| Compound | Symmetry | Method | Volume [Å³/atom] |
|---|---|---|---|
| Ti3Rh4Si | Pmma | DFT (r2SCAN) | 14 |
| rhombohedral LiGa(CO$_3$)$_2$ | R$\bar{3}$ | DFT (r2SCAN) | 9 |